Computed values

rhombohedral LiIrBi2O6 (R3) / r2SCAN / lattice constant a: 5.601 Å / lattice constant c: 13.94 Å